DFT results

| Compound | Space group | Case | Functional | Remark | Result |
|---|---|---|---|---|---|
| Cu8Sn (110) surface | I4/mmm | - | the study of adsorption in BEEF-vdW (on RPBE's structures) | - | σ_BEEF-vdW(ΔE_ads(H)) 0.11 eV |
| tricopper silicide (Cu3Si) | P63/mmc | compare: mixture | BEEF-vdW against the same mixture relaxed again | - | E(compound) − E(competing-phase mixture) in BEEF-vdW 22 meV atom⁻¹ |
| Co8AuGe8Te7 | P1 | - | r2SCAN | - | mass per unit volume 8.37 g/cm³; ΔE vs. competing phases 88 meV atom⁻¹; energy of cohesion 3.72 eV/atom; D(E_F) 0.06 per eV per atom |
| Li2Sm2Zn15 | R-3m | (0001) surface | r2SCAN | on the SmZn3 side of (0001), next to Sm and Zn | E_a(H2* dissociation, r2SCAN) 0.36 eV; r2SCAN activation energy for H2 dissociation from the gas phase 0.17 eV; energy of dissociatively adsorbed H2 with adjacent fragments, using the r²SCAN functional -0.75 eV; TS energy for H2 bond scission calculated with the r2SCAN meta-GGA 0.17 eV |
| CuSi | Immm | dilute limit of Bi doping | r2SCAN | - | solution energy of Bi 1.75 eV; E_sol(Bi) at the solubility limit 1.75 eV; Bi impurity relaxation volume Ω_rel 16.9 Å^3 |
| Fe3Al2Ge | P-3m1 | - | r2SCAN | - | incompressibility 115 GPa |
| CeCo4B | P6/mmm | (0001) surface | r2SCAN | - | E_surf 2.01 J/m² |
| Sr3Pd4In4 (110) surface | I-43m | - | the study of a molecule's splitting in DFT (r2SCAN, on a path from the gas that only a learned potential relaxed) | on the Pd side of (110) | r2SCAN activation energy for H2S dissociation from the gas phase 0.00 eV |
| In4GeS4 | Pa-3 | (111) surface | r2SCAN | - | valence band maximum below the vacuum level 5.65 eV |
| HfFeSi2 | Immm | - | r2SCAN | - | degree of elongation of the equilibrium particle shape 1.1; flatness of the crystal's equilibrium form 1.036; area fraction of the dominant facet family in the Wulff shape 19 %; surface energy weighted by Wulff facet area fractions 2.02 J/m²; formation energy of a 5 nm nanoparticle -0.356 eV/atom |
| Nb2CrB2 | P4/mbm | (201) surface | r2SCAN | - | hydrogen adsorption energy calculated with the r²SCAN functional -1.09 eV; *OH adsorption energy ΔE from r2SCAN -2.137 eV; r²SCAN adsorption energy difference ΔE_H − ΔE_OH 1.04 eV |
| Fe4CoB2P | I4/mcm | - | r2SCAN | - | mean atomic volume 9.5 A^3/atom |
| Hg8Zn3TiTe12 (-111) surface | P1 | - | r2SCAN+rVV10 | - | E_surf 0.32 J/m² |
| K4CdAs2 | R-3m | - | HSE06 | - | theoretical minimum direct band gap 1.33 eV; theoretical fundamental gap including spin–orbit effects 1.23 eV |
| SrSc8In23 | P4/mmm | dilute limit of Sr doping | r2SCAN | with the Sr on Sc | impurity solution enthalpy -1.20 eV; dopant solution enthalpy ΔH_sol at the solid solubility limit 0.63 eV; impurity relaxation volume Ω_rel 18.3 Å^3; E_b (solute–vacancy) -0.07 eV |
| ZnGeTeO6 | P312 | - | HSE06 | - | theoretical minimum direct band gap 4.07 eV; theoretical fundamental gap including spin–orbit effects 3.93 eV |
| TlErTe2 | R-3m | - | r2SCAN+rVV10 | - | mean atomic volume 33.5 A^3/atom |
| Ti10VBi5 | I422 | - | r2SCAN | - | incompressibility 95 GPa |
| Ga16Ge8OS7 | P1 | no spin | r2SCANh | - | mass per unit volume 4.66 g/cm³ |
| Ag2HgSnTeSe3 | Cm | - | HSE06+D3 | - | net magnetic moment μ 0.00 Bohr magnetons per atom |
| YAgW2O8 | C2/m | - | a learned potential, on slabs that it relaxed and DFT didn't | - | average surface energy of the equilibrium crystal shape from slabs relaxed with a machine-learned potential rather than DFT 0.76 J/m²; area fraction of the dominant facet family in the Wulff shape (MLIP-relaxed slabs, no DFT relaxation) 48 %; flatness of the equilibrium crystal shape from slabs relaxed with a machine-learning potential rather than DFT 1.01; elongation of the Wulff polyhedron based on surface slabs relaxed by a machine-learned force field instead of DFT 1.2; Wulff shape sphericity (MLIP-relaxed slabs, no DFT relaxation) 0.876 |
| TiCoGa5 | P4/mmm | (112) surface | r2SCAN | - | r2SCAN molecular adsorption energy of CO2 -0.19 eV |
| monoclinic strontium aluminate (001) surface | - | another cut | r2SCAN | - | E_surf 1.42 J/m² |
| Y5W2O12 | C2/m | - | r2SCAN+U | the magnetic order is undecided | net magnetic moment μ 0.05 Bohr magnetons per atom |